[r2SCAN+D4] Cs1 F5 Ga1 Rb1 (Pmmm): static relative permittivity = 5.5
[MACE-MPA-0 (machine-learned potential)] Mn1 Os2 Sc2 Sn1 (P-3m1): lowest optical-branch frequency at the BZ center (negative for an imaginary mode) = 104.4 cm-1